Calculated properties

We ran DLPNO-CCSD(T)/CBS//B3LYP-D4 plus ωB97M-V/SMD solvation on the aqueous reaction PH(O)(OCH₂CH₃)-OCH₂CH₃ + OH⁻ (P–O bond scission) (microsolvated by 3 extra waters, 1 mol/L etchant, associative route) (remark: this method missed its lab check; the change with temperature is unreliable) and found that its common logarithm of the transition-state theory (TST) rate per bond per second in 1 molar etchant at 80 °C is 0.7.
We ran ωB97M-V/C-PCM//B3LYP-D4 on the aqueous oxidation of the Ge-Ge bond of GeH(GeH3)(SiH3)-GeH3 (a cluster model of SiGe) by HO2⁻ (concerted oxidation with 3 additional explicit waters, etchant concentration 1 mol L⁻¹) (remark: this method missed its lab check; the change with temperature is unreliable; probably too high, as this functional overestimates saddles with a long O-O bond; ωB97M-V's barriers for Ge and SiGe are far above those from measured etch rates) and found that its common logarithm of the transition-state theory (TST) rate per bond per second in 1 molar etchant at 80 °C is -5.9.
When hydrolytic cleavage of the silicon–nitrogen bond of the SiCN model compound Si(CH₃)₃-NHSiH₃ by H₃O⁺ in aqueous acid (microsolvated by 3 extra waters, 1 mol/L etchant, associative route) is calculated with PBE0-D3(BJ)/SMD//B3LYP-D4 (remark: this method missed its lab check; the change with temperature is unreliable; ωB97M-V's Si-N barriers are far below those from measured etch rates), the common logarithm of the transition-state theory (TST) rate per bond per second in 1 molar etchant at 80 °C is 5.6 and the common logarithm of the transition-state theory (TST) rate per bond per second in 1 molar etchant at 160 °C is 5.3.
We ran r2SCAN-D4/SMD//B3LYP-D4 on the aqueous cleavage of the Si-N bond of Si(NH2)3-NH2 (a cluster model of silicon nitride) by water (helped by acetic acid) (microsolvated by 3 extra waters, 1 mol/L etchant, associative route) (remark: this method missed its lab check; the change with temperature is unreliable; ωB97M-V's Si-N barriers are far below those from measured etch rates) and found that its common logarithm of the transition-state theory (TST) rate per bond per second in 1 molar etchant at 80 °C is 7.5.
When the Ga-O bond-breaking step in wet etching of Ga₂O₃ (modeled by the Ga(OH)₂(H₂O)-OGa(OH)₂(H₂O) cluster) by liquid water (+3 explicit H2O, pure H2O, hydrolysis) is calculated with PBE0-D3(BJ)/SMD//B3LYP-D4 (remark: this method missed its lab check; the change with temperature is unreliable; the metal has fewer neighbors than in many solids, so may react far more easily than its film; the metal may hold too few waters; ωB97M-V's barriers on metals are below measured ones; forms with a further bridge, which can be much lower, were left out), the log10 of the pseudo-first-order Eyring rate constant per bond in s⁻¹ at 80 °C in pure water is 7.3 and the log10 of the pseudo-first-order Eyring rate constant per bond in s⁻¹ at 160 °C in pure water is 6.7.
When aqueous-phase Si–H bond breaking induced by the HF₂⁻ ion in the Si native-oxide model cluster Si(OSiH₃)(SiH₃)₂–H (microsolvated by 3 extra waters, 1 mol/L etchant, associative route) is calculated with PBE0-D3(BJ)/SMD//B3LYP-D4 (remark: this method missed its lab check; the change with temperature is unreliable; rough, as its top isn't a saddle), the common logarithm of the transition-state theory (TST) rate per bond per second in 1 molar etchant at 80 °C is -1.6.
When the reaction SiH₂(OH)-SiH₂OH + HF (Si-Si cleavage, aqueous, Si cluster model) (microsolvated by 3 extra waters, 1 mol/L etchant, associative route) is calculated with LC-ωPBE-D3(BJ)/SMD//B3LYP-D4 (remark: this method missed its lab check; the change with temperature is unreliable), the common logarithm of the transition-state theory (TST) rate per bond per second in 1 molar etchant at 80 °C is -1.1.
When Si-O bond breaking by H2O, with assistance from HF, in the water-solvated Si(OSiH₃)₂F-OSiH₃ cluster model of SiO₂ (microsolvated by 3 extra waters, 1 mol/L etchant, associative route) is calculated with ωB97M-V/C-PCM//B3LYP-D4 (remark: this method missed its lab check; the change with temperature is unreliable), the common logarithm of the transition-state theory (TST) rate per bond per second in 1 molar etchant at 80 °C is -1.1.
We ran PBE0-D3(BJ)/SMD//B3LYP-D4 on Sn-O scission by H₂SO₄(aq) in Sn(CH₃)(OH)₂-OSn(OH)₂CH₃ (Sn-oxo resist cluster model) (explicit solvation by 3 extra waters, 1 molar etchant in preassociated form, bond from metal to entering group formed first) (remark: this method missed its lab check; the change with temperature is unreliable; the metal has fewer neighbors than in many solids, so may react far more easily than its film; the metal may hold too few waters; ωB97M-V's barriers on metals are below measured ones; forms with a further bridge, which can be much lower, were left out) and found that its log10 of the pseudo-first-order Eyring rate constant per bond in s⁻¹ at 80 °C and 1 mol/L preassociated etchant is 9.0 and its log10 of the pseudo-first-order Eyring rate constant per bond in s⁻¹ at 160 °C and 1 mol/L preassociated etchant is 9.6.
We ran r2SCAN-D4/SMD//B3LYP-D4 on the oxidation of the Si–H bond in the SiGe cluster model Si(GeH₃)(SiH₃)₂–H by H₂O₂ in aqueous solution (concerted oxidation with 3 additional explicit waters, etchant concentration 1 mol L⁻¹) (remark: this method missed its lab check; the change with temperature is unreliable; B3LYP-D4 and ωB97M-V disagree, so the saddle may be misplaced) and found that its common logarithm of the transition-state theory (TST) rate per bond per second in 1 molar etchant at 80 °C is -3.3.
When Si–N bond cleavage by HF together with H₃O⁺ in the silicon nitride cluster model Si(NH₂)(OH)₂-N(SiH₃)₂ in aqueous solution (associative reaction path, 1 M etchant as a preformed complex, 3 added explicit waters) is calculated with r2SCAN-D4/SMD//B3LYP-D4 (remark: this method missed its lab check; the change with temperature is unreliable; probably overstates the barrier, as another protonated group would leave first; ωB97M-V's Si-N barriers are far below those from measured etch rates), the log10 of the pseudo-first-order Eyring rate constant per bond in s⁻¹ at 80 °C and 1 mol/L preassociated etchant is 9.4.
We ran r2SCAN-D4/SMD//B3LYP-D4 on the cleavage by aqueous H₃PO₄ of the Si–N bond of Si(OH)₂-NH in cyclic Si(OH)₂NH(SiH₂NH), a cluster model for silicon nitride (microsolvated by 3 extra waters, 1 mol/L etchant, associative route) (remark: this method missed its lab check; the change with temperature is unreliable; rough, as its top isn't a saddle; ωB97M-V's Si-N barriers are far below those from measured etch rates) and found that its common logarithm of the transition-state theory (TST) rate per bond per second in 1 molar etchant at 80 °C is 11.1 and its common logarithm of the transition-state theory (TST) rate per bond per second in 1 molar etchant at 160 °C is 9.5.